Simulation summary

r²SCAN run on Ag2Au3 (110) surface [P4/m], film thickness 4.5 Å finished: work function φ = 4.6 eV
PBEsol run on CuAgO2 (001) surface [P21/c], film thickness 12.0 Å finished: work function φ = 5.5 eV
r²SCAN run on Mo2VB2 (101) surface [P4/mbm], film thickness 8.2 Å finished: work function φ = 3.9 eV
PBEsol run on Ni3Cu4 [C2/m], (001) surface, 10.4 Å film finished: work function φ = 4.6 eV
HISS run on PdFeYSi2 (100) surface [I-4m2], film thickness 11.8 Å (remark: doubtful) finished: work function φ = 4.2 eV
vdW-DF-cx run on RhRuNbSc (110) surface [F-43m], film thickness 13.4 Å finished: work function φ = 4.3 eV
r²SCAN+SOC run on ThAsS (100) surface [P4/nmm], film thickness 4.0 Å finished: work function φ = 4.8 eV
PBEsol run on Y4SeS2 [R-3m], (10-11) surface, 13.3 Å film finished: work function φ = 3.5 eV
rVV10 run on ScGeTe3 [P21/m], nanosheet, 1L finished: work function φ = 5.5 eV
PBEsol run on GaCuIrV (110) surface [F-43m], film thickness 18.9 Å finished: work function φ = 4.8 eV
PBEsol run on In2Ni (010) surface [Fddd], film thickness 9.4 Å finished: work function φ = 4.2 eV
vdW-DF3-opt2 run on BiSc2La2Sb (100) surface [I4mm], film thickness 6.8 Å finished: work function φ = 3.4 eV
HSE12 run on CoTi, (001) slab, around 8 Å in thickness finished: work function φ = 4.5 eV
HSE06 run on CoLaGeN (100) surface [P4/nmm], film thickness 5.7 Å finished: work function φ = 2.8 eV
HSE06 run on Sc2AsS (11-20) surface [R-3m], film thickness 5.6 Å finished: work function φ = 3.5 eV
HSE06 run on Co2MoTi3 (101) surface [P4/mmm], film thickness 5.7 Å finished: work function φ = 3.9 eV